DFT results

tetragonal ZrNb₅CN₅ [P4mm], +1.6% uniaxial strain along [001] by MACE-MPA-0 (machine-learned potential) → energy relative to the unstrained cell 2.775 meV/atom, uniaxial stress, positive in tension 4.740 GPa
orthorhombic ordered Hf₀.₂₅Zr₀.₇₅O₂ [Amm2], +1.5% uniaxial strain along [100] by PET-OMAD-S (machine-learned potential) → energy relative to the unstrained cell 1.826 meV/atom, uniaxial stress, positive in tension 3.570 GPa
tetragonal ordered InP₀.₅As₀.₅ [P4̄m2], +0.8% biaxial strain in the (110) plane by LDA → energy relative to the unstrained cell 0.856 meV/atom, mean in-plane stress, positive in tension 0.623 GPa
CuAu-type CuInSe₂, +1% biaxial strain in the (001) plane by WC → energy relative to the unstrained cell 0.798 meV/atom, mean in-plane stress, positive in tension 0.597 GPa
tetragonal ordered Cd₀.₅Zn₀.₅S [P4̄m2], -3% uniaxial strain along [100] by Stillinger-Weber (force field) → energy relative to the unstrained cell 6.620 meV/atom, uniaxial stress, positive in tension -2.986 GPa
SiO2 [C2/c], -3% uniaxial strain along [010] by MACE-MPA-0+D3(BJ) (machine-learned potential) → energy relative to the unstrained cell 2.208 meV/atom, uniaxial stress, positive in tension -1.770 GPa
orthorhombic HfZr₂TiO₈ [C222], +2% biaxial strain in the (001) plane by PET-OMAD-S (machine-learned potential) → energy relative to the unstrained cell 5.664 meV/atom, mean in-plane stress, positive in tension 3.434 GPa
tetragonal SnSi₆C₇ [I4̄m2], -1% biaxial strain in the (001) plane by GGA-PBE → energy relative to the unstrained cell 2.826 meV/atom, mean in-plane stress, positive in tension -4.015 GPa